Simulation summary

formula	symmetry	case	theory	result
MgAl10O16	R3m	(11-20) surface	r2SCAN+rVV10	surface energy γ 2.23 J/m^2
scandium oxide (Sc5O7)	No. 12	-	the RPA on the bulk modulus (on r2SCAN's orbitals)	B0 (RPA) 204 GPa